methylated amorphous SiO2 (a model of SiOCH), with 2.8 Si-CH3 and 1.4 OH per nm², reaction C3H9Si* + HNMe2 → C5H15NSi + H* (HNMe2 = dimethylamine) at a full inhibitor layer of (dimethylamino)trimethylsilane (bound by SiMe3(NMe2) + H* → SiC3H9* + C2H7N; 0.7 per nm²), 1.45 nm² cell, gas at 10 Pa by transition-state theory on HSE06-D3(BJ)//r2SCAN+rVV10 (remark: r2SCAN+rVV10 missed its lab check on layers' densities and losses; a higher saddle may lie on the way; one patch of a glass that a learned potential made; the slab may have a lower form) => log10(net TOF / s⁻¹) at 150 °C, without competing reactions -11.6, log10(net TOF / s⁻¹) at 250 °C, without competing reactions -9.6, log10(net TOF / s⁻¹) at 350 °C, without competing reactions -8.2, log10(net TOF / s⁻¹) at 450 °C, without competing reactions -7.1
2×1 reconstruction of Si(100) with one NH2 and one H coadsorbed on each dimer and NH2 at the same end of every dimer in a row, reaction [C4H9S]* + HfCl4 → Cl* + [C4H9S]HfCl3 at a full inhibitor layer of butanethiol (bound by BuSH + NH2* → C4H9S* + NH3; 3.4 per nm²), in-plane cell area 1.18 nm², pressure of the gas 10 Pa by transition-state theory on r2SCAN+rVV10 (remark: not checked against measurements; an unconfirmed saddle; the separated products may be too high; with estimated vibrations) => log10(net TOF / s⁻¹) at 150 °C, without competing reactions -7.0, log10(net TOF / s⁻¹) at 250 °C, without competing reactions -5.7, log10(net TOF / s⁻¹) at 350 °C, without competing reactions -4.7
bare W(110) surface, reaction SiH(NMe2)3 → SiH(NMe2)2* + NMe2* (SiH(NMe2)3 = tris(dimethylamino)silane) at a full inhibitor layer of butanethiol (bound by BuSH → C4H9S* + ½ H2; 6.1 per nm²), less one molecule per cell,, in-plane cell area 1.48 nm², pressure of the gas 10 Pa by transition-state theory on r2SCAN+rVV10 (remark: not checked against measurements; from a constrained structure, not a true saddle; the final products' energy is unknown; the inhibitors move aside, over an unknown barrier; the reference layer relaxed to a lower form; with estimated vibrations) => log10(net TOF / s⁻¹) at 150 °C, without competing reactions -52.1, log10(net TOF / s⁻¹) at 250 °C, without competing reactions -42.9, log10(net TOF / s⁻¹) at 350 °C, without competing reactions -36.7
bare Ru(0001) surface, reaction Ta(NtBu)(NMe2)3 → C10H26N4Ta* + H* (by C-H scission; Ta(NtBu)(NMe2)3 = (tert-butylimido)tris(dimethylamido)tantalum) at a full inhibitor layer of butanethiol (bound by BuSH → C4H9S* + ½ H2; 5.7 per nm²), in-plane cell area 1.57 nm², pressure of the gas 10 Pa by transition-state theory on r2SCAN+rVV10 (remark: not checked against measurements; a surface atom is drawn up, over an unknown barrier; from a constrained structure, not a true saddle; the final products' energy is unknown; with estimated vibrations) => log10(net TOF / s⁻¹) at 150 °C, without competing reactions -61.0, log10(net TOF / s⁻¹) at 250 °C, without competing reactions -50.7, log10(net TOF / s⁻¹) at 350 °C, without competing reactions -43.7
wurtzite-type CoO(0001) surface with a bridging OH coverage of 5.7 nm⁻² (model of the native oxide of Co), reaction O-[C6H11]* + MoO2Cl2 → O-MoOCl2(O[C6H11])* at a full inhibitor layer of 3-hexyne (bound by hexyne + H* → C6H11*; 2.8 per nm²), less one molecule per cell,, in-plane cell area 1.40 nm², pressure of the gas 10 Pa by transition-state theory on optB88-vdW//r2SCAN+rVV10 (remark: not checked against measurements; an unconfirmed saddle; its electronic state is in doubt; other bonds change too; the product can fall back, so it assumes a further step that takes 1 s; this method nearly closes the oxide's gap; with estimated vibrations) => log10(net TOF / s⁻¹) at 250 °C, without competing reactions -5.6, log10(net TOF / s⁻¹) at 400 °C, without competing reactions -3.0, log10(net TOF / s⁻¹) at 550 °C, without competing reactions -3.0
non-crystalline HfO2 with an areal fluorine density of 6.7 atoms nm⁻², reaction MoOCl4 → MoOCl3* + Cl* (with one of the surface's O pulled off it and onto the Mo in the product's settled form), in-plane cell area 1.19 nm², pressure of the gas 10 Pa by transition-state theory on r2SCAN+rVV10 (remark: this method missed its lab check on sticking probabilities; a lower path may exist; an unconfirmed saddle; one patch of a glass that a learned potential made; the product can fall back, so it assumes a further step that takes 1 s; the slab has a lower form; with estimated vibrations) => log10(net TOF / s⁻¹) at 150 °C, without competing reactions 1.5, log10(net TOF / s⁻¹) at 250 °C, without competing reactions 3.3, log10(net TOF / s⁻¹) at 350 °C, without competing reactions 2.2, log10(net TOF / s⁻¹) at 450 °C, without competing reactions 0.2
amorphous Si3N4 with 4.3 NH2 and 4.3 NH per nm², reaction N-H* + Hf(NMe2)4 → N-Hf(NMe2)3* + HNMe2 (Hf(NMe2)4 = tetrakis(dimethylamido)hafnium) at a full inhibitor layer of 1,2-ethanedithiol (bound by ethanedithiol + NH2* → C2H5S2* + NH3; 3.4 per nm²), 1.16 nm² cell, gas at 10 Pa by transition-state theory on r2SCAN+rVV10 (remark: not checked against measurements; an unconfirmed saddle; its edge-sharing tetrahedra may be unusually reactive; one patch of a glass that a learned potential made; the reference layer relaxed to a lower form; the separated products may be too high; the slab has a lower form; with estimated vibrations) => log10(net TOF / s⁻¹) at 150 °C, without competing reactions -22.2, log10(net TOF / s⁻¹) at 250 °C, without competing reactions -19.3, log10(net TOF / s⁻¹) at 350 °C, without competing reactions -17.2
bare TiN(100), reaction [C4H9S]* + AlHMe2 → Me* + [C4H9S]AlHMe (AlHMe2 = hydridodimethylaluminium) at a full inhibitor layer of butanethiol (bound by BuSH → C4H9S* + ½ H2; 5.6 per nm²), 1.78 nm² cell, gas at 10 Pa by transition-state theory on optB88-vdW//r2SCAN+rVV10 (remark: not checked against measurements; from a constrained structure, not a true saddle; in the adsorbed product the ligand only bridges to the surface; its electronic state is in doubt; other bonds change too; the reference layer relaxed to a lower form; the top may be a constrained point on the way into the layer; with estimated vibrations) => log10(net TOF / s⁻¹) at 150 °C, without competing reactions -10.8, log10(net TOF / s⁻¹) at 250 °C, without competing reactions -8.6, log10(net TOF / s⁻¹) at 350 °C, without competing reactions -7.2